Simulation summary

cubic diamond (C), F at an interstitial site (Fᵢ), in the q = +1 charge state / GGA-PBEsol (remark: from a small supercell, whose images affect the defect strongly; rough, as an atom is too loosely held to be harmonic) / on-site force constant of F along the softest direction 5.2 eV/Å² / intermediate principal value of the onsite force-constant tensor Φii of the fluorine atom 23.5 eV/Å² / maximum principal value of the onsite force-constant tensor Φii of the fluorine atom 91.2 eV/Å²
amorphous HfO2 with 6.7 OH per nm², inhibitor layer of acetic acid (bound by AcOH + OH* → C2H3O2* + H2O), 1.19 nm² cell / r²SCAN+rVV10 (remark: this method missed its lab check on layers' densities and losses; one patch of a glass that a learned potential made) / maximum coverage before sites run out or added molecules gain over 1.0 eV less than the first 6.7 molecules per nm²
Ca + Ta system (two neutral atoms in free space), lowest-energy state found, separate α and β spatial orbitals / scalar-relativistic r²SCAN / S² expectation value at an internuclear distance of 0.3 Å 0.76 / S² expectation value at an internuclear distance of 0.35 Å 0.79 / S² expectation value at an internuclear distance of 0.4 Å 0.77 / S² expectation value at an internuclear distance of 0.45 Å 0.77 / S² expectation value at an internuclear distance of 0.5 Å 0.76 / S² expectation value at an internuclear distance of 0.6 Å 0.76
amorphous SiO2 with 4.1 OH per nm², reaction CHO2* + H2O → HCOOH + OH* at a full inhibitor layer of HCOOH (bound by HCOOH + OH* → CHO2* + H2O; 4.1 per nm²), 1.45 nm² cell, gas at 10 Pa / transition-state theory on ωB97M-V//r²SCAN+rVV10 (remark: r2SCAN+rVV10 missed its lab check on layers' densities and losses; one patch of a glass that a learned potential made; the reference surface relaxed to a lower form; the slab has a lower form) / Ea(from adsorbed state, 250 °C) in the Arrhenius rate law 0.36 eV / base-10 logarithm of the unimolecular rate constant from the adsorbed state in s⁻¹ at 250 °C 6.9 / log10(k_−1/s⁻¹) for the reverse step at 250 °C 5.5 / Arrhenius activation energy for product desorption into the gas phase at 250 °C 0.41 eV / log10 of the first-order rate constant for desorption of the gaseous product in s⁻¹ at 250 °C 12.2 / log10 of the reaction probability per surface collision at 250 °C -3.9
bare Cu(111) surface, reaction Co(CO)3(NO) → O* + C3CoNO3*, 0.88 nm² of surface per supercell / optB88-vdW//r²SCAN+rVV10 (remark: r2SCAN+rVV10 missed its lab check on barriers) / surface reaction barrier starting from the adsorbed state 0.69 eV / ΔETS (vs. separated reactants) 0.16 eV
TiC (100), bare, reaction MoO2Cl2 → MoO2Cl* + Cl*, 1.21 nm² of surface per supercell / r²SCAN+rVV10 (remark: the saddle may be that of another motion) / q_Bader of the reacting C atom at the transition state -1.64 e / q_Bader of the reacting Mo atom at the transition state 2.16 e / q_Bader of the reacting Cl atom at the transition state -0.65 e
zeta-Nb₂O₅, Si substitutional on Nb (Si_Nb), growth conditions chosen to minimise the dopant's formation energy, chemical potentials of -6.86 eV (Si) and -7.36 eV (Nb) referenced to the elements / r²SCAN with HSE06 band edges (remark: not checked against measurements) / defect formation energy of the +3 charge state for EF at the valence band edge -1.59 eV / defect formation energy of the +2 charge state for EF at the valence band edge 0.70 eV / defect formation energy of the +1 charge state for EF at the valence band edge 2.10 eV / defect formation energy of the 0 charge state for EF at the valence band edge 3.30 eV / defect formation energy of the -1 charge state for EF at the valence band edge 4.54 eV / formation energy (EF = Eg/2) 2.51 eV
amorphous In-Ga-Zn oxide (In:Ga:Zn = 10:1:1), In atom (bonded to 5 O; 2.79 Å from the defect) at an O vacancy holding one H (charge -1; as H on metal; the missing O was bonded to 3 In; nearest metals Ga at 1.6 Å, In at 2.1 Å, In at 2.1 Å, In at 2.2 Å and In at 3.9 Å) / LAK on r²SCAN geometries (remark: such values missed their lab check, which had only other elements; a learned potential made the glass; it may ionize in a larger cell; metals trap two of the electrons, and in HSE06 such forms are almost never as stable as charge +1) / ¹¹⁵In NQCC (C_Q) -173 MHz
a-Al₂O₃ with a surface OH coverage of 7.2 per nm², reaction O-H* + MoCl5 → O-MoCl4* + HCl at a full inhibitor layer of acetylacetone (enol) (bound by Hacac + OH* → C5H7O2* + H2O; 3.6 per nm²), 1.11 nm² of surface per supercell / optB88-vdW//r²SCAN+rVV10 (remark: not checked against measurements; a surface atom is drawn up, over an unknown barrier; an unconfirmed saddle; one patch of a glass that a learned potential made; the adsorbed precursor is ionized, so this holds only at about one per cell; the slab has a lower form) / surface reaction barrier starting from the adsorbed state 1.90 eV
the reaction Rh(CH2CHCHCH2)* → Rh(CH2CHCHCH)* + H* on Rh(111) / optB88-vdW//rev-vdW-DF2 (remark: this method puts whole depositions too far uphill) / ΔE_rxn (species adsorbed separately) -0.10 eV
InGaZnO₄ in the amorphous phase, O atom (bonded to 2 In and 2 Zn; 3.73 Å from the defect) at an O vacancy (charge +2; the missing O was bonded to 1 In, 1 Ga and 2 Zn; nearest metals Ga at 2.0 Å, Zn at 2.1 Å, Zn at 2.2 Å, In at 2.4 Å and Ga at 3.5 Å) / r²SCAN (remark: such values missed their lab check; a learned potential made the glass) / nuclear quadrupole coupling constant C_Q of ¹⁷O -2.12 MHz / asymmetry ηQ of the quadrupole coupling tensor 0.48
cubic AlAs, Ta at an interstitial site (Taᵢ) / r²SCAN with HSE06 band edges (remark: a lower state may be missing; spin-orbit coupling matters here, and is left out; less sure for a partly filled d or f shell) / ε(+2/+1) − Ev 1.12 eV / Ec − ε(+2/+1) 0.96 eV / ε(+1/0) − Ev 1.61 eV / Ec − ε(+1/0) 0.48 eV